r²SCAN+rVV10 gives Sn3SeS2 (P-3m1) an opaque-surface solar absorptance α_sol of 45 %, a visible transmittance T_vis at a film thickness of 10 nm of 12 %, a hyperbolic spectral bandwidth Δ(ħω) of 0.00 eV and an absorptive part ε_2 of the interband dielectric function averaged from 800 to 2500 nm of 19.
r²SCAN+rVV10 gives USnS4 (C2/m) an electron effective mass along b of 1.6 m₀ and an electron effective mass along a direction 24° from the reciprocal axis c* of 8.2 m₀.
hybrid DFT (HSE06) gives orthorhombic UTaO5 (P222_1) a calculated E_gap of 3.18 eV.
DFT (r2SCAN) predicts that monoclinic W2Mo (C2/m) has a maximum ρλ over the transport axes of 8.99 ×10⁻¹⁶ Ω m².
DFT (r2SCAN) gives tetragonal Ni5GeAs (P4/mmm) a ΔE_f of -0.24 eV per atom.
r²SCAN+rVV10 shifted to the HSE06 gap predicts that monoclinic C6H4F2 (P2_1/c) has a n(0) of 1.71, an optical permittivity ε_opt of 2.92, a refractive index at a wavelength of 589 nm of 1.75, a long-wavelength birefringence of 0.310, an optical birefringence at 589 nm of 0.341 and a ν_d of 26.
DFT (r2SCAN) gives Ir2Zn (C2/m) a Bader partial charge averaged over Ir sites of -0.29 e and a Bader partial charge averaged over Zn sites of 0.59 e.
DFT (r2SCAN) predicts that monoclinic La4CoAg2 (C2/m) has a shortest La–Co bond length of 2.52 Å and a shortest La–Ag bond length of 3.16 Å.